Calculated properties

formula	space group	case	theory	hole effective mass (harmonic mean over directions) [m_0]	energy difference ΔE with respect to the unstrained lattice [meV atom⁻¹]	stress in shear [GPa]
tetragonal Zn7S5Se2	I-4m2	+2.25% shear strain between [001] and [100]	DFT-PBEsol	0.344	1.440	1.016